Calculations on a 5-layer stack of WS2 in AbA BcB CbC BaB AcA stacking (bottom-up stacking notation, uppercase anions) with DFT-LDA (remark: not checked against measurements) yield a spacing between the facing atomic planes of layers 1 and 2 (from the bottom) of 2.938 Å, a spacing between the facing atomic planes of layers 2 and 3 (from the bottom) of 2.945 Å, a spacing between the facing atomic planes of layers 3 and 4 (from the bottom) of 2.945 Å and a spacing between the facing atomic planes of layers 4 and 5 (from the bottom) of 2.938 Å. Calculations on a 5-layer stack of WSe2 in AbA BcB CaC AcA CbC stacking (sites lettered from the bottom, anions in capitals) with r2SCAN+rVV10 yield a spacing between the facing atomic planes of layers 1 and 2 (from the bottom) of 3.278 Å, a spacing between the facing atomic planes of layers 2 and 3 (from the bottom) of 3.271 Å, a spacing between the facing atomic planes of layers 3 and 4 (from the bottom) of 3.259 Å and a spacing between the facing atomic planes of layers 4 and 5 (from the bottom) of 3.280 Å. Calculations on a 5-layer stack of MoS2 in AbA BcB CaC BcB CaC stacking (sites lettered from the bottom, anions in capitals) with r2SCAN+rVV10 yield a spacing between the facing atomic planes of layers 1 and 2 (from the bottom) of 3.101 Å, a spacing between the facing atomic planes of layers 2 and 3 (from the bottom) of 3.093 Å, a spacing between the facing atomic planes of layers 3 and 4 (from the bottom) of 3.093 Å and a spacing between the facing atomic planes of layers 4 and 5 (from the bottom) of 3.103 Å. With rev-vdW-DF2, we obtain for a 3-layer stack of BN in Ab Bc Ca stacking (bottom-up stacking notation, uppercase anions) (remark: not checked against measurements) a spacing between the facing atomic planes of layers 1 and 2 (from the bottom) of 3.274 Å and a spacing between the facing atomic planes of layers 2 and 3 (from the bottom) of 3.274 Å.